formula	space group	method	electron effective mass me* at 10° from a [m₀]	electron effective mass along b [m₀]	me* at 10° from the ab-plane normal [m₀]
monoclinic ordered MgSnAs₁.₅P₀.₅	C2, monoclinic	r2SCAN+rVV10	0.11	0.12	0.13